First-principles data

GGA-PBEsol gives the (11-20) surface of CdZnS2 (P3m1) (3.9 Å film) a mean distance to the nearest neighbour of 2.294 Å, a distance between the film's outermost nuclei of 2.531 Å and a shortest distance between two atoms of 2.243 Å.
GGA-PBE gives the ordered Mg0.2Hg0.8S (11-20) surface (R3m, no. 160) (8.4 Å film) a mean distance to the nearest neighbour of 2.483 Å, a distance between the film's outermost nuclei of 6.822 Å and a shortest distance between two atoms of 2.407 Å.
GGA-PBEsol gives the ordered Ta0.5Nb0.5Se4 (110) surface (P422, no. 89) (12.5 Å film) a mean distance to the nearest neighbour of 2.485 Å, a distance between the film's outermost nuclei of 12.07 Å and a shortest distance between two atoms of 2.345 Å.
GGA-PBEsol gives the TiNiGe2 (100) surface (Pmn2_1, no. 31) (7.7 Å film) a mean distance to the nearest neighbour of 2.449 Å, a distance between the film's outermost nuclei of 6.157 Å and a shortest distance between two atoms of 2.337 Å.
PBE+D3(BJ) gives an ultrathin sheet of HfS3 (P2_1/m, no. 11) (1 layer) a mean distance to the nearest neighbour of 2.334 Å, a height between the outermost atoms of 5.866 Å, a lattice constant a of 3.573 Å and a lattice constant b of 5.060 Å.
PBE+D3(BJ) predicts that an ultrathin sheet of CaNiPI (R3m, no. 160) (2 layers) has a mean distance to the nearest neighbour of 2.623 Å, a height between the outermost atoms of 11.56 Å and a mean spacing of the layers of 7.375 Å.
GGA-PBE predicts that a (0001) surface slab of La3Y (about 9 Å thick, with Ca for the outermost La) has a mean distance to the nearest neighbour of 3.546 Å, a height between the outermost atoms of 6.165 Å and a distance from a replaced site to the nearest atom of the rest of the film of 3.697 Å.
GGA-PBE gives the (11-20) surface of B2NP (R3m) (5.8 Å film) a mean distance to the nearest neighbour of 1.577 Å, a distance between the film's outermost nuclei of 5.481 Å and a shortest distance between two atoms of 1.436 Å.
DFT-LDA predicts that the ordered Cd0.5Zn0.5Se (11-20) surface (R3m, no. 160) (8.1 Å film) has a mean distance to the nearest neighbour of 2.427 Å, a distance between the film's outermost nuclei of 6.882 Å and a shortest distance between two atoms of 2.360 Å.
GGA-PBE predicts that the Mn2FeSn (100) surface (Ama2, no. 40) (8.6 Å film) has a mean distance to the nearest neighbour of 2.582 Å, a distance between the film's outermost nuclei of 7.269 Å and a shortest distance between two atoms of 2.455 Å.
GGA-PBE predicts that the (110) surface of zinc-blende CdSe (F-43m) (8.8 Å film) has a mean distance to the nearest neighbour of 2.630 Å, a distance between the film's outermost nuclei of 6.990 Å and a shortest distance between two atoms of 2.622 Å.
GGA-PBEsol gives the RuCuAg (100) surface (I4mm, no. 107) (6.6 Å film) a mean distance to the nearest neighbour of 2.475 Å, a distance between the film's outermost nuclei of 5.848 Å and a shortest distance between two atoms of 2.241 Å.
GGA-PBEsol gives the chalcopyrite In0.5Ga0.5P (110) surface (I-42d, no. 122) (8.0 Å film) a mean distance to the nearest neighbour of 2.382 Å, a distance between the film's outermost nuclei of 6.655 Å and a shortest distance between two atoms of 2.314 Å.
GGA-PBE gives the TiCrN2 (110) surface (P4/mmm, no. 123) (6.3 Å film) a mean distance to the nearest neighbour of 2.063 Å, a distance between the film's outermost nuclei of 4.281 Å and a shortest distance between two atoms of 1.981 Å.
GGA-PBEsol predicts that the Mg3Ru2 (001) surface (P4_132, no. 213) (6.9 Å film) has a mean distance to the nearest neighbour of 2.601 Å, a distance between the film's outermost nuclei of 6.458 Å and a shortest distance between two atoms of 2.388 Å.
r2SCAN+D3(BJ) gives an ultrathin sheet of HfSSe (P2_1/m, no. 11) (3 layers) a mean distance to the nearest neighbour of 2.572 Å, a height between the outermost atoms of 15.39 Å and a mean spacing of the layers of 6.114 Å.
GGA-PBEsol gives the CoPt2Ni2 (010) surface (Imm2, no. 44) (3.6 Å film) a mean distance to the nearest neighbour of 2.387 Å, a distance between the film's outermost nuclei of 3.303 Å and a shortest distance between two atoms of 2.294 Å.
GGA-PBEsol predicts that the (100) surface of Ni3Fe (I4/mmm) (7.0 Å film) has a mean distance to the nearest neighbour of 2.410 Å, a distance between the film's outermost nuclei of 5.161 Å and a shortest distance between two atoms of 2.401 Å.
GGA-PBE gives the LaRhGe3 (100) surface (I4mm, no. 107) (6.7 Å film) a mean distance to the nearest neighbour of 2.599 Å, a distance between the film's outermost nuclei of 4.683 Å and a shortest distance between two atoms of 2.381 Å.
DFT-LDA gives the TiMo (010) surface (Cmme, no. 67) (9.1 Å film) a mean distance to the nearest neighbour of 2.592 Å, a distance between the film's outermost nuclei of 6.773 Å and a shortest distance between two atoms of 2.548 Å.
GGA-PBE gives a (11-20) surface slab of ordered In0.5Al0.5P (about 8 Å thick ({110} on the underlying cubic axes), with As for the outermost P) a mean distance to the nearest neighbour of 2.415 Å, a height between the outermost atoms of 7.134 Å and a distance from a replaced site to the nearest atom of the rest of the film of 2.446 Å.
GGA-PBE predicts that the Ni3In2Sb2 (001) surface (C2/m, no. 12) (5.1 Å film) has a mean distance to the nearest neighbour of 2.540 Å, a distance between the film's outermost nuclei of 3.022 Å and a shortest distance between two atoms of 2.439 Å.
GGA-PBEsol gives the ZrVWC2 (11-20) surface (R3m, no. 160) (4.6 Å film) a mean distance to the nearest neighbour of 2.032 Å, a distance between the film's outermost nuclei of 3.221 Å and a shortest distance between two atoms of 1.936 Å.
GGA-PBE gives the 2H-GaCuO2 (10-10) surface (P6_3/mmc, no. 194) (7.9 Å film) a mean distance to the nearest neighbour of 1.890 Å, a distance between the film's outermost nuclei of 6.934 Å and a shortest distance between two atoms of 1.855 Å.
GGA-PBE gives the ordered Mg0.5Zn0.5F2 (100) surface (Cmmm, no. 65) (13.4 Å film) a mean distance to the nearest neighbour of 1.998 Å, a distance between the film's outermost nuclei of 12.73 Å and a shortest distance between two atoms of 1.917 Å.
GGA-PBEsol gives the PrCuAl3 (100) surface (I4mm, no. 107) (4.2 Å film) a mean distance to the nearest neighbour of 2.559 Å, a distance between the film's outermost nuclei of 2.478 Å and a shortest distance between two atoms of 2.405 Å.
GGA-PBE predicts that the ordered CoGe0.5Si0.5 (001) surface (P2_1, no. 4) (13.7 Å film) has a mean distance to the nearest neighbour of 2.315 Å, a distance between the film's outermost nuclei of 12.98 Å and a shortest distance between two atoms of 2.225 Å.
GGA-PBEsol predicts that a (10-10) surface slab of Ti (about 10 Å thick, with Ta for the outermost Ti) has a mean distance to the nearest neighbour of 2.754 Å, a height between the outermost atoms of 7.704 Å and a distance from a replaced site to the nearest atom of the rest of the film of 2.746 Å.
GGA-PBE predicts that the SnGe2SeTe2 (11-20) surface (P3m1, no. 156) (8.4 Å film) has a mean distance to the nearest neighbour of 2.744 Å, a distance between the film's outermost nuclei of 6.598 Å and a shortest distance between two atoms of 2.642 Å.
GGA-PBEsol predicts that the (11-20) surface of TiSiC2 (R3m) (4.8 Å film) has a mean distance to the nearest neighbour of 1.875 Å, a distance between the film's outermost nuclei of 3.333 Å and a shortest distance between two atoms of 1.804 Å.
GGA-PBEsol gives the (100) surface of Mg4CdS5 (I-4m2) (6.0 Å film) a mean distance to the nearest neighbour of 2.403 Å, a distance between the film's outermost nuclei of 4.401 Å and a shortest distance between two atoms of 2.365 Å.
GGA-PBEsol predicts that the L10 FePt (110) surface (P4/mmm, no. 123) (11.4 Å film) has a mean distance to the nearest neighbour of 2.619 Å, a distance between the film's outermost nuclei of 9.430 Å and a shortest distance between two atoms of 2.597 Å.